DFT results

rev-vdW-DF2//r2SCAN+rVV10 run on clean Mo(110), reaction C2H5S* → C2H5* + S* at a full inhibitor layer of diethyl disulfide (bound by Et2S2 → 2 C2H5S*; 2.6 per nm²), surface cell area 1.54 nm² (remark: r2SCAN+rVV10 missed its lab check on layers' densities and losses; the products may lie far above their lowest places) finished: energy change of reaction, with the products still adsorbed = -0.61 eV
transition-state theory on optB88-vdW//r2SCAN+rVV10 run on a-HfO2 surface covered with fluorine at 6.7 atoms/nm², reaction F* + MoOCl4 → Cl* + MoOFCl3, 10 Pa gas pressure, 1.19 nm² cell (remark: not checked against measurements; one patch of a glass that a learned potential made; the slab has a lower form; with estimated vibrations) finished: Arrhenius desorption energy E_des of the gaseous product, T = 250 °C = 1.39 eV, log10(k_des/s⁻¹) of the gaseous product at 250 °C = 5.0